Calculated properties

Q: What does HISS give for the MnFe₂Ni(100) surface [No. 139] (thickness t = 6.9 Å)?
A: The calculated bandgap energy is 0.00 eV.

Q: What does MACE-MPA-0 (machine-learned potential) give for Ti3Ir2NiGa2Si [Amm2]?
A: The average volume per atom is 14.4 Å³/atom.